Simulation summary

## sodium bismuth fluoride (NaBiF4) (space group P4/mmm)
r²SCAN results
mean electron effective mass: 0.51 m_e

## ordered W0.5Mo0.5SSe (space group P-6m2)
r²SCAN+D3(BJ) results
mean electron effective mass: 0.42 m_e

## Ba4AsBiO (space group I4mm)
PBEsol results
mean electron effective mass: 0.17 m_e

## ordered GaP0.25As0.5Sb0.25 (space group I-42m)
WC results
mean electron effective mass: 0.03 m_e

## Cd2Zn2SeTe3 (space group R3m)
TASK results
mean electron effective mass: 0.15 m_e

## Al6SbAs5 (space group Cm)
r²SCAN results
remark: doubtful: the gap is so narrow that the bands may be inverted
mean electron effective mass: 0.20 m_e

## Cd4ZnS4Te (space group I-4m2)
AM05+U results
mean electron effective mass: 0.10 m_e

## Sn3Se3S2Te (space group P1)
r²SCAN results
remark: doubtful
mean electron effective mass: 0.34 m_e